Calculated properties

DFT (r2SCAN) predicts that Ga substituting for Si adjacent to N substituting for O in α-quartz silica (charge 0, C1 symmetry, atom: the defect's N, with 1 Si and 1 Ga as neighbours) has a bond angle θ(Si-N-Ga) of 145 degrees.